According to HSE06 on r2SCAN geometries, an O atom (bonded to 1 In, 1 Ga and 1 Zn; 1.73 Å from the defect) at an O vacancy holding two H (charge 0; as one H on metal and a hydroxyl; the missing O was bonded to 3 In; nearest metals In at 2.0 Å, In at 2.2 Å, In at 2.3 Å, Zn at 3.0 Å and In at 3.2 Å) in non-crystalline InGaZnO4 (remark: such values missed their lab check; a learned potential made the glass; includes a lasting rearrangement of the glass; the sign means little, as η is near 1) has a ¹⁷O C_Q of 3.85 MHz.

According to TASK, the V_Si-H complex near the interface of SiO2 on polar 4H-SiC faces (at a depth of 0.7 Å in 4H-SiC, measured from interface 1 between its Si face (0001) and SiO2) (remark: one site in one model; a metastable level in HSE06; the passivant doesn't stay bonded at the defect; the defect moves or rebonds away from this site; includes a wider rearrangement of the stack; its depth differs with its charge; a broken-symmetry spin state; the same calculation in HSE06 missed its lab check) has an Et − Ev (+2/+1), 4H-SiC of 0.16 eV.

At the GGA-PBEsol level, Mg-for-Co substitution at the coincidence-site-lattice interface of CoSi2(111) (Si-terminated) and TaN(0001) (WC-type, N-terminated) (A = 0.86 nm² per solute, coincidence lattice of 7:12 surface meshes, azimuthal rotation 10.9°, TaN strained by -2.2% and -2.2%) (remark: not checked against measurements; an idealized interface, with no sites tried inside the TaN; may depend strongly on the coverage; a lower structure may exist; the clean interface may be only metastable; the solute relaxes over 1 Å off that site) shows a segregation energy from its most stable form, off the lattice sites beside an empty Co site, in bulk CoSi2 (negative if bound) (most stable site) of -3.29 eV.

At the RPBE level, CuBe (Pm-3m) (stretched along [110], otherwise unconstrained) (remark: past the first instability in r2SCAN) shows a true tensile stress at 22.5% strain of 25.4 GPa and a true tensile stress at 25% strain of 24.3 GPa.

According to r²SCAN, an O atom (bonded to 3 In and 1 Ga; 3.38 Å from the defect) at an O vacancy (charge +2; the missing O was bonded to 1 In and 2 Ga; nearest metals Ga at 2.3 Å, Ga at 2.4 Å, In at 2.6 Å, Zn at 2.8 Å and Ga at 3.1 Å) in amorphous In-Ga-Zn oxide (In:Ga:Zn = 2:3:1) (remark: such values missed their lab check; a learned potential made the glass; includes a lasting rearrangement of the glass) has a ¹⁷O C_Q of 2.63 MHz and an EFG asymmetry parameter η of 0.55.

At the GGA-PBEsol level, tetragonal (P42/nmc) HfO2 with S on 6.25% of the anion sites (stress-free, Hf32O60S4 cell) (remark: not checked against measurements; the tetragonal cell is distorted, and is tetragonal only on average) shows a smallest pseudocubic lattice constant of 5.135 angstrom, a length of the middle pseudocubic axis of 5.143 angstrom and a longest pseudocubic lattice constant of 5.274 angstrom.

At the r2SCAN+rVV10 level, the band of the scissor of NH2 bonded to Si (one mode per cell) at the reacting site after the step NH3(g) → NH2* + H* (at the two atoms of one dimer (bare Si and bare Si)) on clean 2×1-reconstructed Si(001) surface (cell area 2.4 nm²) (remark: not checked against measurements; the product may have lower forms) shows an IR band intensity per simulation cell (electric field along the surface normal) of 43 km/mol.

At the r²SCAN level, Sb on Ga's site in β-Ga2O3 (C2/m) (on the Ga site with 6 O neighbours at a mean 2.00 Å, net spin 1 μB at charge +1 and 0 μB at charge 0) (remark: one charge is never the lowest (negative U); the host also self-traps holes; such values missed their lab check) shows an emission linewidth at 0 K for hole capture by the 0 charge state of 0.56 eV.

At the level of a collision-limit estimate on ωB97M-V//PBE0-D3(BJ), the gas-phase reaction [AlCl2(OAc)]2 → 2 AlCl2(OAc) (remark: not checked against measurements) shows an upper-limit estimate of log10(k∞ / s⁻¹) at T = 200 °C of 2.5, an upper-limit estimate of log10(k∞ / s⁻¹) at T = 300 °C of 5.5 and an upper-limit estimate of log10(k∞ / s⁻¹) at T = 400 °C of 7.5.

At the ωB97M-V/SMD//B3LYP-D4 level, Ge–Ge bond rupture on OH⁻ attack in aqueous medium (germanium represented by the cluster Ge(GeH3)(OH)2–GeH3) (1 M etchant, 2 more waters treated explicitly, associative channel) (remark: this method missed its lab check) shows an electronic energy of the post-reaction complex with respect to the separated reactants of -59.1 kJ mol⁻¹.

At the r2SCAN+rVV10 level, a gain peak (mostly the Mo-N stretch of N bonded to Mo and Si) in the infrared difference spectrum (after less before, reacting groups only, field normal to the surface, 20 cm-1 line width) of the step N-MoF5* + N2H4 → N-MoF4(NHNH2)* + HF (earlier: MoF6 binds at N-H and loses F as HF; one surface proton had also moved) on β-Si3N4(0001) surface terminated with 6.0 NH2 and 6.0 NH per nm² (cell area 1.5 nm²) (remark: not checked against measurements; the product may have lower forms) shows a ΔIIR gained per cell (equal-height single line) of 130 km/mol.

At the G0W0@ωB97X-D3(BJ)//ωB97X-D3(BJ) level, gaseous PtCl(CO)2 (name: dicarbonylchloroplatinum) (remark: not checked against measurements) shows an EB of occupied level 1 (numbered from the HOMO, degenerate levels grouped) of 8.7 eV, an EB of occupied level 2 (numbered from the HOMO, degenerate levels grouped) of 10.1 eV, an EB of occupied level 3 (numbered from the HOMO, degenerate levels grouped) of 10.2 eV, an EB of occupied level 4 (numbered from the HOMO, degenerate levels grouped) of 10.4 eV, an EB of occupied level 5 (numbered from the HOMO, degenerate levels grouped) of 10.5 eV and an EB of occupied level 6 (numbered from the HOMO, degenerate levels grouped) of 10.8 eV.

At the one-shot HSE06 on r2SCAN+rVV10 orbitals and geometries level, an unsupported 6-cation-layer (100) slab cleaved from ferroelectric o-Hf0.5Zr0.5O2 (Pca21) (polar axis c, Hf and Zr in alternate planes, 1×2 cell, bare, doped with 1 Ta for Hf and 1 N for O per 51 Å² cell, dopants in the second cation layer at the face with the lower vacuum level before doping) (remark: not checked against measurements; the doped film is only metastable) shows a Ta solution energy with monoclinic TaON as source and monoclinic HfO2 as sink of 0.335 eV per Ta.

According to r2SCAN on HSE06 geometries, Al-site Ca in α-Al2O3 (charge +2, spin 3/2, about C3 symmetry, nucleus: O with 4 Al at 1.85 to 1.99 Å, 2.65 Å from the atom with the most spin, mean of 3 alike) (remark: the ground state is unsure; in a test radical the isotropic part was over 25% off the all-electron value) has an a_iso(¹⁷O) of -1.44 MHz and an electron–nuclear dipolar coupling constant T for ¹⁷O (A∥ = A_iso + 2T) of -1.89 MHz.

At the r2SCAN+rVV10 on r2SCAN geometries level, an extra Mn atom in OSG (SiCOH) with a methyl group on every Si (charge state 0, ground-state site in each structural model, averaged over models) (remark: not checked against measurements; the glass is a bond-switching model) shows a solution energy relative to bulk Mn of 2.17 eV and a solution energy relative to an isolated Mn atom of -1.28 eV.

According to HSE06-D3(BJ)//r2SCAN+rVV10, the etch step (*O)2SiCl2 + HCl(g) → (*O)SiCl3 + *OH (HCl breaking the Si-O back bond) on hydroxylated (0001) surface of α-quartz SiO2 with 9.7 geminal Si-OH groups per nm² (1.44 nm² surface cell) has a calculated electronic band gap of the thin slab prior to the step, with surface states included of 7.43 eV, a vacuum-aligned HOMO level of the starting slab of -9.07 eV, a vacuum-aligned LUMO level of the starting slab of -1.65 eV and a calculated electronic gap of the thin slab model with surface-bound products, counting surface states of 7.28 eV.

At the optB88-vdW//rev-vdW-DF2 level, the reaction chd* → cyclo[CH2CHCHCHCHCH]* + H* on Ru(0001) precovered with 1.3 dmpd per nm² (1.59 nm² cell, chd: 1,3-cyclohexadiene, dmpd: 2,4-dimethylpentadienyl) (remark: the same calculation in rev-vdW-DF2 missed its lab check on clean surfaces' barriers; the clean surface's cell may differ in width) shows a transition-state energy relative to that on the clean surface, both referenced to the gas phase of 0.38 eV.

According to PBEsol ΔSCF on r2SCAN geometries, N on O's site next to P on Ge's site in alpha-quartz GeO2 (P3121) (charge 0, atom: Ge with 1 N at 1.76 Å and 3 O at 1.77 to 1.78 Å, 1.8 Å from the defect) (remark: such values missed their lab check) has a Ge 2p XPS chemical shift relative to the defect-free host of -0.58 eV.

At the binary-encounter-Bethe (BEB) theory on Hartree-Fock orbitals with an ωB97M-V threshold level, gaseous RuBr(CO)3 (name: bromotricarbonylruthenium) (remark: not checked against measurements) shows a total ionization cross section at an incident electron energy of 10 eV of 0.230 Å² and a total ionization cross section at an incident electron energy of 12 eV of 1.04 Å².

At the GGA-PBEsol level, the band of the antisymmetric deformation of CH3 bonded to N (the lower in wavenumber of 2 such; 2 modes per cell) at the reacting site before the step NMe2* + H* → HNMe2 (earlier: HNMe2 dissociates at a bond to H) on bare Mo(110) surface (cell area 1.1 nm²) (remark: such values missed their lab check in r2SCAN+rVV10) shows a harmonic freq. (intensity-weighted avg.) of 1301 cm^-1.

According to r²SCAN, Pt solute atom at the [1-10]-axis Σ11 symmetric tilt CSL boundary on the (113) plane of fcc Rh (Rh substitutional site, 1.3 Å off the boundary plane, 1 solute/0.84 nm²) (remark: this method missed its lab check) has a segregation energy from substitutional solution in bulk rhodium (negative when the solute is bound) of -0.03 eV.

According to r2SCAN+rVV10//rev-vdW-DF2, the reaction Co(CH2CHCH2)(CO)3(g) + 2 SiH3N(CH3)2(g) → CoSi2(s) + CH3CHCH2(g) + 2 CH3NCH2(g) + 3 CO(g) + 7/2 H2(g) (remark: this method missed its lab check, putting depositions too far uphill) has a ΔE_elec of reaction of 3.60 eV, a reaction free energy ΔG(T = 200 °C, pi = 1 bar for each gas) of -1.02 eV, a reaction free energy ΔG(T = 300 °C, pi = 1 bar for each gas) of -1.86 eV and a reaction free energy ΔG(T = 400 °C, pi = 1 bar for each gas) of -2.70 eV.

According to optB88-vdW//rev-vdW-DF2, IrF6* + Zn* → IrF5* + ZnF* on Ir(111) (15.5 Zn/nm² precoverage) (surface cell area 1.03 nm²) (remark: the same calculation in rev-vdW-DF2 missed its lab check on clean surfaces' barriers; the path may rise further; a lower minimum lies just before the saddle; only an estimate, as no saddle converged; further bonds break past the saddle; the top lies below the separated reactants or products) has an energy barrier measured from the isolated adsorbed reactants of -0.18 eV.

At the rev-vdW-DF2//r2SCAN+rVV10 level, the reaction HF(g) → HF(surface, split or whole) on initially clean anatase TiO2(001) after adsorption of 10.9 HF/nm² (1.28 nm² surface cell) (remark: not checked against measurements; a rebuilt layer, which a real surface needn't reach; the starting surface has a lower form) shows a cumulative average reaction energy up to this coverage, starting from zero of -1.30 eV and an avg. reaction energy, initial coverage 7.0 nm⁻², final coverage as stated of -0.99 eV.